half-Heusler MnCoTe by PBE → total magnetic moment per atom 1.3 Bohr magnetons per atom
Fe3Co2 (space group Fmmm), -2% biaxial strain in the (100) plane by PBEsol → total magnetic moment per atom 2.1 Bohr magnetons per atom
Ru₃Co (space group Pmm2), fixed Ru₃Rh cell by BLYP → total magnetic moment per atom 0.2 Bohr magnetons per atom
MnFeBr₄, 2D form, uniaxial ΔL/L0 = +4% along the in-plane direction orthogonal to a shortest lattice vector by PBEsol → total magnetic moment per atom 1.5 Bohr magnetons per atom
Gd3In2Cu5Se8 (space group Cm) by PBE+U → total magnetic moment per atom 1.2 Bohr magnetons per atom
BaSrRu₂O₆ (space group Imm2), ε_biax = +2% in the (001) plane, all other strains zero by WC → total magnetic moment per atom 0.3 Bohr magnetons per atom
AlVTe₄ (space group P-6m2), fixed GaVTe₄ cell by PBE+D3(BJ) → total magnetic moment per atom 0.2 Bohr magnetons per atom
SrRuO3 (space group I4/mcm) by PBE → total magnetic moment per atom 0.3 Bohr magnetons per atom [measured: SrRuO3 (GdFeO3-type orthorhombic perovskite, Pnma): saturation moment per atom = 0.32 μB (approximate)]